At the r2SCAN meta-GGA level, Mg at the Σ11 (113)[1-10] symmetric tilt grain boundary of fcc Ir (substitutional at the most compressed Ir site, one solute per 0.86 nm²) (remark: this method missed its lab check) shows an impurity segregation energy with respect to the substitutional position in bulk Ir (negative = attractive) of 0.01 eV.